Calculations on NaRa2OsO6 in Fm-3m with r2SCAN yield a magnetization M of 0.10 μB/atom.

With r2SCAN+rVV10, we obtain for H4 Mg1 O6 Te1 in P1 an enthalpy of formation of -1.43 eV per atom.